Calculated properties

* NiScC2 in P4/nmm, (100) face, 5.0 Å slab: r²SCAN nearest-neighbor distance averaged over all atoms 1.736 Å, distance between the top and bottom atomic planes of the slab 3.414 Å, shortest nearest-neighbor distance 1.311 Å
* InAl2NAs2, (11-20) film, about 8 Å thick (on the ordered crystal's own axes), with Sb for the outermost As: GGA-PBEsol nearest-neighbor distance averaged over all atoms 2.203 Å, distance between the outermost atomic planes 7.262 Å, substituent–host nearest-neighbor distance in the film 2.599 Å
* rutile VO2 in P42/mnm, (101) face, 4.8 Å slab: r²SCAN nearest-neighbor distance averaged over all atoms 1.769 Å, distance between the top and bottom atomic planes of the slab 3.802 Å, shortest nearest-neighbor distance 1.765 Å
* Mo3WSe4Te4 in Cm, free-standing 2D crystal, 3 layers thick: HSE06+D3 nearest-neighbor distance averaged over all atoms 2.576 Å, distance between the outermost atomic planes 17.07 Å, average spacing between neighboring layers 6.802 Å
* Sn2Ni3Zr2 in R3m, (11-20) face, 4.3 Å slab: r²SCAN nearest-neighbor distance averaged over all atoms 2.525 Å, distance between the top and bottom atomic planes of the slab 2.654 Å, shortest nearest-neighbor distance 2.460 Å
* Cu2GeS3 in Cmc21, (100) face, 11.0 Å slab: HSE nearest-neighbor distance averaged over all atoms 2.225 Å, distance between the top and bottom atomic planes of the slab 9.382 Å, shortest nearest-neighbor distance 2.173 Å
* MgSi2O5 in Cmcm, (001) face, 19.2 Å slab: HSE nearest-neighbor distance averaged over all atoms 1.706 Å, distance between the top and bottom atomic planes of the slab 18.36 Å, shortest nearest-neighbor distance 1.548 Å
* WTiSiC3 in P3m1, (11-20) surface, 7.9 Å film: r²SCAN nearest-neighbor distance averaged over all atoms 1.912 Å, distance between the top and bottom atomic planes of the slab 6.596 Å, shortest nearest-neighbor distance 1.774 Å
* NiPt3Co4 in Immm, (010) face, 5.6 Å slab: GGA-PBEsol nearest-neighbor distance averaged over all atoms 2.504 Å, distance between the top and bottom atomic planes of the slab 3.878 Å, shortest nearest-neighbor distance 2.451 Å
* Fe2PrSi2 in I4/mmm, (101) face, 3.6 Å slab: GGA-PBEsol nearest-neighbor distance averaged over all atoms 2.094 Å, distance between the top and bottom atomic planes of the slab 2.878 Å, shortest nearest-neighbor distance 2.053 Å
* CdHg2SSe2 in Cmc21, (100) surface, 6.4 Å film: HSE nearest-neighbor distance averaged over all atoms 2.569 Å, distance between the top and bottom atomic planes of the slab 4.531 Å, shortest nearest-neighbor distance 2.563 Å
* InNiPdY in F-43m, (110) face, 4.6 Å slab: r²SCAN nearest-neighbor distance averaged over all atoms 2.627 Å, distance between the top and bottom atomic planes of the slab 2.673 Å, shortest nearest-neighbor distance 2.545 Å
* Ca5Ag4Zn in P4/mmm, (101) surface, 7.2 Å film: r²SCAN nearest-neighbor distance averaged over all atoms 2.951 Å, distance between the top and bottom atomic planes of the slab 6.120 Å, shortest nearest-neighbor distance 2.488 Å
* Ti5Ru6As, (001) film, about 13 Å thick (on the ordered crystal's own axes), with Hf for the outermost Ti: GGA-PBEsol nearest-neighbor distance averaged over all atoms 2.569 Å, distance between the outermost atomic planes 11.35 Å, substituent–host nearest-neighbor distance in the film 2.649 Å
* Zn4Ag2Ba3 in C2/m, (001) face, 8.9 Å slab: r²SCAN nearest-neighbor distance averaged over all atoms 2.906 Å, distance between the top and bottom atomic planes of the slab 6.657 Å, shortest nearest-neighbor distance 2.638 Å
* YLaBC2 in I4mm, (100) face, 5.6 Å slab: r²SCAN nearest-neighbor distance averaged over all atoms 1.836 Å, shortest nearest-neighbor distance 1.452 Å